Calculated properties

DD-r2SCAN run on HfO4Zr (space group Pc), complex formed by Hf-site Sc and O-site F (Sc_{Hf}–F_{O}), ordered alloy, ground-state structure in each charge state (remark: not checked against measurements) finished: E(0/-) - E_VBM = 5.90 eV, pressure derivative of the (0/-1) level position above the valence-band maximum = 19 meV/GPa, rate of change with pressure of EC − ET for the (0/-1) level = -5 meV/GPa
r2SCAN on r2SCAN+rVV10 geometries run on porous OSG (SiCOH) with CH3/Si = 2/3 (Si27C18O45H54 cell), reaction Si-CH3 + H2S → Si-SH + CH4 of one molecule with one Si-CH3 bond, scission of a representative 1.84 Å bond, with 3 O and 1 C around the attacked silicon and 3 H and 1 Si around the leaving carbon, whose other bonds lie 110°, 111° and 111° from it (remark: the same calculation in r2SCAN+rVV10 missed its lab check on reaction energies; the glass is a bond-switching model) finished: reaction energy (relative to the gas-phase molecule and pristine glass, by-product in the gas phase, negative if exothermic) = -0.62 eV
r2SCAN ΔSCF run on diamond (C), complex formed by a substitutional S atom and a substitutional O atom (S_{C}–O_{C}), charge +2, atom: S with 3 C at 1.68 Å and 1 O at 2.17 Å, part of the defect (remark: such values missed their lab check, which had only other elements; one k-point can split like atoms by about 0.3 eV) finished: ΔEB(S 2p) relative to S_C (q = +2) = -2.75 eV, initial-state contribution to the S 2p core-level shift relative to substitutional S on the C site in charge state +2 = -3.07 eV, S 2p XPS shift due to final-state effects (referenced to sulfur substituting for carbon in the +2 charge state) = 0.32 eV
r2SCAN+rVV10 run on hydroxylated α-Al2O3 (0001) with a bridging OH density of 15.3 nm⁻², reaction O-H* + Zr(OMe)4 → O-Zr(OMe)3* + MeOH (first ligand exchange), calculated in a cell of 1.37 square nanometers (remark: charges from the smooth valence density) finished: net Bader charge of the reacting H at the TS = 0.66 e, net Bader charge of the reacting Zr at the TS = 2.66 e